With LAK on r²SCAN geometries, we obtain for an O atom (bonded to 2 In, 1 Ga and 1 Zn at 1.91 to 2.35 Å) in amorphous InGaZnO4 with a low mass density of 5.24 g cm⁻³ (defect-free, quenched sample 2) (remark: such values missed their lab check; a learned potential made the glass) a C_Q(¹⁷O) of 3.30 MHz.
With r²SCAN with semicore states, we obtain for an O atom (bonded to 3 In and 1 Ga at 1.88 to 2.48 Å) in amorphous In-Ga-Zn oxide (In:Ga:Zn = 2:2:1) (defect-free, quenched sample 3) (remark: such values missed their lab check; a learned potential made the glass) a C_Q(¹⁷O) of 3.08 MHz.
With HSE06 on r²SCAN geometries, we obtain for an O atom (bonded to 2 In and 2 Zn; 3.00 Å from the defect) at an O vacancy (charge 0; the missing O was bonded to 3 In and 1 Ga; nearest metals Ga at 1.6 Å, In at 1.9 Å, In at 2.4 Å, In at 2.4 Å and Ga at 3.5 Å) in a-In–Ga–Zn–O with cation ratio In:Ga:Zn = 2:1:2 (remark: such values missed their lab check; a learned potential made the glass) a C_Q(¹⁷O) of -1.89 MHz.
Calculations on an O atom (bonded to 2 Ga and 1 Zn; 3.16 Å from the defect) at an O vacancy holding two H (charge +2; as one H on metal and a hydroxyl; the missing O was bonded to 3 Ga; nearest metals Ga at 1.6 Å, Ga at 2.0 Å, Ga at 2.7 Å, Ga at 3.4 Å and Ga at 3.4 Å) in amorphous Ga-Zn oxide (Ga:Zn = 2:1) with LAK on r²SCAN geometries (remark: such values missed their lab check; a learned potential made the glass; includes a lasting rearrangement of the glass) yield a C_Q(¹⁷O) of -5.47 MHz.
Calculations on an O atom (bonded to 3 Ga at 1.84 to 1.88 Å) in amorphous Ga2O3 (defect-free, quenched sample 1) with r²SCAN with semicore states (remark: such values missed their lab check; a learned potential made the glass) yield a C_Q(¹⁷O) of 6.26 MHz.
Calculations on an O atom (bonded to 3 In; 2.86 Å from the defect) at an O vacancy holding one H (charge +1; as H on metal; the missing O was bonded to 3 In; nearest metals In at 2.1 Å, In at 2.2 Å, In at 2.4 Å, In at 3.1 Å and In at 3.2 Å) in amorphous In-Ga-Zn oxide (In:Ga:Zn = 4:2:3) with LAK on r²SCAN geometries (remark: such values missed their lab check; a learned potential made the glass) yield a C_Q(¹⁷O) of 5.08 MHz.
Calculations on an O atom (of a hydroxyl; neighbours In at 2.24 Å (which has 5 O), In at 2.29 Å (6 O), In at 2.31 Å (5 O); H at 0.986 Å; 0.99 Å from the defect) at an O vacancy holding two H (charge +2; as one H on metal and a hydroxyl; the missing O was bonded to 1 In, 1 Ga and 1 Zn; nearest metals Ga at 1.8 Å, Zn at 2.1 Å, In at 2.1 Å, Ga at 3.0 Å and Zn at 3.6 Å) in a-In–Ga–Zn–O with cation ratio In:Ga:Zn = 2:1:1 with HSE06 on r²SCAN geometries (remark: such values missed their lab check; a learned potential made the glass; includes a lasting rearrangement of the glass) yield a C_Q(¹⁷O) of -4.64 MHz and an asymmetry parameter of the nuclear quadrupole interaction of 0.57.
With LAK on r²SCAN geometries, we obtain for an O atom (bonded to 1 In and 2 Ga at 1.82 to 2.25 Å) in amorphous In-Ga-Zn oxide (In:Ga:Zn = 1:3:2) (defect-free, quenched sample 1) (remark: such values missed their lab check; a learned potential made the glass) a C_Q(¹⁷O) of 4.48 MHz.
With r2SCAN, we obtain for an O atom (bonded to 2 In and 2 Zn at 2.04 to 2.15 Å) in a-In–Ga–Zn–O with cation ratio In:Ga:Zn = 3:1:2 (defect-free, quenched sample 6) (remark: such values missed their lab check; a learned potential made the glass) a C_Q(¹⁷O) of 2.72 MHz and an asymmetry parameter of the nuclear quadrupole interaction of 0.47.
With HSE06 on r²SCAN geometries, we obtain for an O atom (bonded to 1 In, 1 Ga and 1 Zn; 2.53 Å from the defect) at an O vacancy (charge +2; the missing O was bonded to 1 In and 2 Ga; nearest metals Ga at 2.0 Å, In at 2.1 Å, Ga at 2.3 Å, Zn at 2.7 Å and In at 3.4 Å) in a-In–Ga–Zn–O with cation ratio In:Ga:Zn = 3:1:1 (remark: such values missed their lab check; a learned potential made the glass; the sign means little, as η is near 1) a C_Q(¹⁷O) of -3.80 MHz.
With r2SCAN, we obtain for an O atom (bonded to 1 Ga and 3 Zn; 3.07 Å from the defect) at an O vacancy (charge +2; the missing O was bonded to 4 Zn; nearest metals Zn at 2.2 Å, Zn at 2.3 Å, Zn at 2.5 Å, Zn at 2.6 Å and Zn at 2.7 Å) in a-In–Ga–Zn–O with cation ratio In:Ga:Zn = 1:3:6 (remark: such values missed their lab check; a learned potential made the glass) a C_Q(¹⁷O) of 3.37 MHz and an asymmetry parameter of the nuclear quadrupole interaction of 0.30.
With r2SCAN, we obtain for an O atom (bonded to 1 In and 2 Ga; 3.71 Å from the defect) at an O vacancy (charge 0; the missing O was bonded to 1 In and 2 Ga; nearest metals Ga at 1.4 Å, Ga at 2.0 Å, In at 2.1 Å, Ga at 3.4 Å and Ga at 3.4 Å) in amorphous In-Ga-O with In:Ga = 1:2 (remark: such values missed their lab check; a learned potential made the glass) a C_Q(¹⁷O) of -4.67 MHz and an asymmetry parameter of the nuclear quadrupole interaction of 0.40.